DFT results

At the harmonic transition-state theory on r²SCAN+rVV10//rev-vdW-DF2 level, breakdown of CH₂CH(O)CHCH already adsorbed on molybdenum (110) into CH₂CHO* and C₂H₂* (remark: the same calculation in rev-vdW-DF2 missed its lab check on barriers; the barrier may be too low, as DFT didn't follow the whole path) shows a log10 of the forward rate constant in s⁻¹ (200 °C) of 9.6, a log10 of the forward rate constant in s⁻¹ (300 °C) of 10.2, a log10 of the forward rate constant in s⁻¹ (400 °C) of 10.6 and a log10 of the backward rate constant in s⁻¹ (300 °C, per site at unit coverages) of -0.4.
According to harmonic transition-state theory on RPBE//rev-vdW-DF2, the reaction Ru(C2H5)Cp(CO)2* + O* → Ru(C2H4)Cp(CO)2* + OH* on Ru(10-15) precovered with 5.9 O per nm² (1.69 nm² cell) (remark: the layer rearranges into a higher form than its reference, and a lower one may exist; the search may have missed a lower arrangement of the layer; may be too fast, as any rise to the separated fragments isn't counted) has a log10 of the forward rate constant in s⁻¹ (200 °C, per site at unit coverages) of -8.1, a log10 of the forward rate constant in s⁻¹ (300 °C, per site at unit coverages) of -4.4 and a log10 of the forward rate constant in s⁻¹ (400 °C, per site at unit coverages) of -1.7.
According to harmonic transition-state theory on optB88-vdW//rev-vdW-DF2, the reaction BHCl2* → BCl2* + H* on Rh(111) (remark: the same calculation in rev-vdW-DF2 missed its lab check on barriers) has a log10 of the forward rate constant in s⁻¹ (200 °C) of 13.0, a log10 of the forward rate constant in s⁻¹ (300 °C) of 13.1, a log10 of the forward rate constant in s⁻¹ (400 °C) of 13.1, a log10 of the backward rate constant in s⁻¹ (300 °C, per site at unit coverages) of 10.1 and a log10 of the reaction probability per collision from the gas (300 °C) of 0.0.